Calculated properties

formula & case & functional & remark & charge state with minimum formation energy at the GaAs VBM [e] & q(E$_{F}$ = E$_{CBM}$), GaAs [e] \\
\hline
an O vacancy near the interface of HfO2 on GaAs(110) & 5.4 Å into the amorphous HfO2 from interface 1, the upper (110) face of GaAs against HfO2, at a site bonded to 3 Hf & hybrid DFT (HSE06) & one site in one model; shallow levels aren't counted; a lower structure may be missing & 2 & 0.00 \\
Ga dangling bond (backed by two As and one O) with Ge in place of the Ga near the interface of Al2O3 on Ga-terminated GaAs(001) & distance into GaAs from interface 1: 0.7 Å (upper cation-terminated (001) face of GaAs, Al$_{2}$O$_{3}$ overlayer) & HISS & one site in one model; shallow levels aren't counted & 1 & 0.00 \\